| formula | space group | functional | remark | net magnetic moment μ [μB/atom] |
|---|---|---|---|---|
| BePt | P213 | DFT (r2SCAN) | - | 0.00 |
| HfMnO3 | Pba2 | r2SCAN+U | - | 0.00 |
| Ca4Mg2RuO4 | I4/mmm | r2SCAN+rVV10 | the magnetic order is undecided | 0.01 |
| Ag3Au(SO4)Te | P213 | DFT (r2SCAN) | - | 0.00 |
| Al2MgCaLi2N4 | P21 | DFT (r2SCAN) | - | 0.00 |
| KGaSb4Si2Se12 | P-42c | r2SCAN+rVV10 | - | 0.00 |
| SnCo4Pa | R3m | DFT (r2SCAN) | - | 0.83 |
| Cu2LiTe2 | Pmma | DFT (r2SCAN) | - | 0.00 |
| Cu2YLaO2Se2 | Pmma | hybrid DFT (HSE06) | - | 0.00 |
| Al15Mg6Li11As4Se8S20 | P-42m | DFT (r2SCAN) | - | 0.00 |
| TcTa11Ge24 | C222 | DFT (PBEsol) | - | 0.00 |
| Ga4In3Cu4Ag4GdSe16 | P-4 | r2SCAN+rVV10 | the magnetic order is undecided | 0.22 |
| Ti5Sb6 | P-31c | DFT (r2SCAN) | - | 0.00 |
| Pd3Y2H9 | P6/mmm | DFT (r2SCAN) | - | 0.00 |
| Pt7Ni2Co | P2/m | DFT (r2SCAN) | the magnetic order is undecided | 0.59 |
| Bi2AgCuBa4 | P4/mmm | r2SCAN+rVV10 | - | 0.00 |